Simulation summary

crystal & case & method & remark & log10 of the equilibrium fractional coverage by the intact molecule, ignoring reactions (250 °C) \\
\hline
a-SiO$_{2}$ with an OH site density of 4.1 sites/nm² & (benzene)(1,3-cyclohexadiene)ruthenium adsorbed on a full inhibitor layer of bis(dimethylamino)dimethylsilane (bound by SiMe2(NMe2)2 + H* → SiC4H12N* + C2H7N; 2.1 per nm²), less one molecule per cell,, 1.45 nm² supercell, gas pressure 10 Pa & transition-state theory on HSE06-D3(BJ)//r2SCAN+rVV10 & not checked against measurements; one patch of a glass that a learned potential made; the reference layer relaxed to a lower form; the slab has a lower form; with estimated vibrations & -6.2 \\